Relaxed structures from a DFT study of these cases:
- a Ga dangling bond (backed by two As and one O) with Ge in place of the Ga near the interface of Al2O3 on cation-terminated In0.5Ga0.5As(001)
- a Ga dangling bond (backed by two As and one O) near the interface of Al2O3 on cation-terminated In0.5Ga0.5As(001)

They can include metastable forms and reference structures, such as a clean host or a free molecule. Learned potentials proposed many of the starting structures, and made any amorphous part.

A periodic cell (Al58As48Ga27GeHIn28O98, charge +1, net moment 1 μB), relaxed in HSE06:
261
Lattice="11.849 0 0 0 11.7451 0 0.4268 0.5867 31.418" pbc="T T T"
In 6.518 5.626 0.015
In 0.492 0.105 0.051
Ga 9.095 3.13 0.077
O 7.87 10.579 0.118
Ga 2.661 3.3 0.223
In 11.429 6.606 0.265
In 6.148 0.051 0.451
Ga 2.929 9.167 0.838
Ga 8.974 9.268 0.828
As 4.401 4.727 1.518
As 7.658 1.803 1.656
As 10.271 4.706 1.653
As 7.541 7.456 1.746
As 1.692 1.662 1.825
As 1.555 7.47 1.821
As 10.561 10.771 1.87
As 4.445 10.622 2.008
In 0.063 3.22 3.11
In 5.945 3.265 3.074
Ga 9.039 0.364 3.217
Ga 3.122 6.084 3.178
Ga 8.906 6.072 3.239
In 6.021 8.958 3.28
In 0.098 9.117 3.306
Ga 3.027 0.346 3.392
As 1.702 4.636 4.626
As 7.651 10.54 4.622
As 4.484 1.803 4.716
As 10.333 1.841 4.708
As 7.538 4.628 4.69
As 4.357 7.593 4.728
As 10.32 7.578 4.671
As 1.7 10.545 4.789
In 6.059 0.25 6.13
In 0.117 6.13 6.113
Ga 8.98 9.08 6.136
In 11.91 0.316 6.159
Ga 3.058 3.224 6.161
Ga 8.945 3.232 6.187
In 5.998 6.14 6.168
Ga 3.05 9.082 6.231
As 7.608 1.733 7.641
As 1.687 1.759 7.626
As 4.407 4.683 7.641
As 10.35 4.695 7.614
As 1.667 7.601 7.642
As 7.599 7.632 7.614
As 4.445 10.566 7.635
As 10.332 10.557 7.611
Ga 3.057 0.287 9.098
Ga 8.983 0.271 9.11
In 6.014 3.217 9.11
In 11.933 3.22 9.107
Ga 3.047 6.146 9.11
Ga 8.986 6.169 9.082
In 6.014 9.088 9.121
In 11.914 9.087 9.096
As 1.661 10.566 10.542
As 10.355 1.737 10.576
As 4.415 1.758 10.57
As 1.662 4.713 10.568
As 7.62 4.71 10.55
As 4.427 7.591 10.572
As 10.348 7.605 10.575
As 7.614 10.554 10.574
In 6.055 0.325 12.044
Ga 3.037 3.246 12.017
Ga 8.997 3.25 12.023
Ga 3.008 9.059 11.983
Ga 8.967 9.064 12.041
In 11.945 0.273 12.083
In 6.05 6.16 12.086
In 11.942 6.161 12.099
As 4.401 10.53 13.36
As 1.653 1.839 13.493
As 7.631 1.837 13.497
As 4.426 4.672 13.496
As 10.325 10.509 13.499
As 10.362 4.667 13.551
As 7.651 7.615 13.572
As 1.667 7.664 13.554
Ga 3.081 0.295 14.77
Ga 9.001 0.324 14.909
Ga 3.062 6.141 14.947
In 5.988 9.163 14.905
In 6.001 3.238 15.04
In 11.921 3.233 15.123
Ga 9.014 6.098 15.078
In 11.815 9.023 15.074
As 1.605 10.73 16.221
As 4.523 1.502 16.332
As 7.467 10.781 16.31
As 4.508 7.586 16.382
As 10.344 1.635 16.527
As 1.771 4.721 16.489
As 7.688 4.571 16.552
As 10.402 7.462 16.677
Ga 2.907 9.077 17.416
Ga 8.77 9.123 17.509
Ga 3.078 2.919 17.645
In 6.429 6.461 17.796
In 0.409 0.518 18.018
O 1.536 8.025 18.157
In 6.093 0.391 18.288
Ge 9.006 2.907 18.319
In 0.535 6.207 18.323
O 7.386 8.179 18.388
O 1.625 2.137 18.587
O 7.89 1.497 18.942
O 4.348 3.342 18.948
O 2.843 10.033 19.092
O 8.771 10.172 19.122
O 3.373 6.019 19.519
O 4.363 0.71 19.593
Al 1.383 9.004 19.598
O 5.757 10.271 19.672
O 0.729 4.628 19.763
Al 4.591 4.846 19.795
O 6.074 5.847 19.78
Al 7.245 9.306 19.764
O 11.539 9.355 19.854
O 11.656 11.785 19.936
Al 1.175 2.965 20.079
Al 10.216 10.644 20.137
Al 4.069 10.8 20.151
O 11.818 6.964 20.46
Al 4.406 2.252 20.58
Al 8.035 1.464 20.787
O 11.481 2.51 20.811
O 6.307 2.203 20.896
O 2.3 8.327 20.947
Al 3.12 6.815 21.003
O 9.597 0.487 21.129
O 2.629 2.942 21.088
Al 0.481 5.52 21.25
O 7.222 8.212 21.191
Al 11.042 8.344 21.338
O 4.79 4.022 21.374
Al 6.226 6.715 21.355
O 9.618 9.531 21.403
O 8.604 3.1 21.483
Al 11.447 0.854 21.638
O 3.223 10.626 21.795
Al 10.327 3.289 21.95
Al 6.722 3.69 21.908
O 7.371 11.924 21.939
O 2.145 5.663 21.991
O 4.58 6.925 21.98
O 4.337 1.195 22.168
O 10.988 4.912 22.236
O 6.96 5.438 22.346
O 1.28 0.932 22.379
Al 3.092 4.087 22.44
O 9.931 7.389 22.464
Al 8.528 8.546 22.49
O 0.375 9.043 22.525
Al 2.191 9.252 22.468
Al 6.011 1.084 22.625
Al 9.018 11.485 22.816
Al 2.901 12.109 22.816
O 10.901 11.431 23.018
O 11.042 2.309 23.241
O 6.562 2.689 23.352
Al 10.31 6.036 23.496
O 1.634 3.747 23.606
O 2.918 8.1 23.625
O 4.188 4.756 23.69
O 8.586 9.953 23.662
Al 1.075 2.059 23.789
Al 3.838 6.561 23.801
O 7.633 7.682 23.826
Al 11.842 10.216 23.812
O 8.876 1.16 23.953
Al 7.311 5.981 24.034
O 1.826 10.328 24.057
O 8.981 5.173 24.235
O 6.204 0.463 24.386
O 2.827 1.285 24.355
O 11.786 6.359 24.439
Al 7.371 1.773 24.599
Al 1.215 5.109 24.725
O 5.307 6.806 24.737
Al 10.341 1.682 24.909
Al 8.205 8.934 25.091
Al 2.434 8.975 25.086
O 12.119 1.461 25.232
Al 5.064 4.67 25.241
O 6.827 4.784 25.237
O 2.664 5.938 25.246
O 11.057 9.554 25.234
O 6.385 9.547 25.396
O 9.505 7.56 25.542
Al 8.563 4.143 25.711
Al 11.435 7.769 25.7
O 10.266 3.361 25.783
Al 3.723 1.473 25.881
Al 5.426 8.159 25.892
Al 6.11 11.227 25.864
O 4.645 3.041 25.962
O 7.866 2.52 26.057
O 1.278 8.313 26.203
O 3.758 8.761 26.205
O 9.779 0.502 26.282
O 1.061 4.312 26.307
O 4.61 11.823 26.544
O 8.626 9.696 26.683
Al 10.316 10.506 26.691
Al 0.767 1.055 26.837
O 4.555 5.367 26.905
Al 2.645 5.111 27.015
O 11.165 6.574 27.05
Al 9.402 6.655 27.049
O 2.421 1.493 27.118
Al 11.448 3.67 27.087
O 6.597 7.474 27.082
O 12.122 11.183 27.056
O 6.978 12.056 27.214
O 8.744 5.049 27.25
Al 8.488 1.287 27.372
Al 2.63 8.1 27.585
Al 4.875 3.675 27.729
O 11.581 2.075 27.872
O 1.947 6.459 27.977
Al 7.662 8.838 28.024
Al 5.621 6.337 28.123
O 3.124 3.817 28.204
O 10.852 9.458 28.206
Al 12.138 6.21 28.441
O 4.192 7.57 28.396
O 6.098 9.706 28.448
Al 5.438 12.132 28.35
O 4.933 2.11 28.471
O 8.802 2.678 28.53
O 6.284 4.623 28.47
O 8.89 7.467 28.46
Al 0.393 10.418 28.606
Al 3.103 1.964 28.749
Al 8.023 4.227 28.714
O 11.773 4.5 28.681
O 1.989 9.535 28.674
O 9.254 12.067 28.833
O 3.738 11.913 29.139
Al 10.596 1.399 29.225
Al 10.018 8.477 29.447
Al 5.219 8.566 29.419
O 8.472 9.509 29.504
O 11.468 7.189 29.676
Al 3.053 10.481 29.745
O 11.782 11.77 29.716
O 6.19 7.107 29.752
Al 8.079 11.159 29.77
O 6.53 12.038 29.833
O 1.743 2.135 29.917
Al 0.65 3.532 30.01
O 8.32 4.747 30.439
O 10.899 2.678 30.558
O 4.2 9.383 30.572
H 4.152 3.257 30.684
O 1.49 4.637 31.073
O 10.457 8.79 31.179
O 2.166 10.783 31.233
